According to r2SCAN meta-GGA, La2YScO6 [P3m1] has a formation energy of -3.7 eV per atom.

According to DFT-LDA, IrPtSi4Ti2 [#6] has a formation energy of -0.7 eV per atom.